Calculated properties

rhombohedral BTO (R3m, #160), Sb_Ba
functional: r²SCAN
Sb–O nearest-neighbour bond length for charge +3: 1.95 Å
Δr(Sb) from the lattice site, q = +3: 0.96 Å
Sb–O nearest-neighbour bond length for charge +1: 2.12 Å
Δr(Sb) from the lattice site, q = +1: 0.78 Å

magnesium aluminate spinel (Fd-3m, #227), Sb_Mg
functional: HSE
Sb–O nearest-neighbour bond length for charge +3: 1.86 Å
Δr(Sb) from the lattice site, q = +3: 0.00 Å
Sb–O nearest-neighbour bond length for charge +2: 1.97 Å
Δr(Sb) from the lattice site, q = +2: 0.01 Å
Sb–O nearest-neighbour bond length for charge +1: 2.06 Å
Δr(Sb) from the lattice site, q = +1: 0.01 Å

orthorhombic ordered Mg0.5Zn0.5O (Pmc2_1, #26), Sb_Zn, alloy with an ordered atomic arrangement
functional: HSE
remark: this charge state isn't settled
Sb–O nearest-neighbour bond length for charge +3: 1.91 Å
Δr(Sb) from the lattice site, q = +3: 0.28 Å
Sb–O nearest-neighbour bond length for charge +1: 2.08 Å
Δr(Sb) from the lattice site, q = +1: 0.07 Å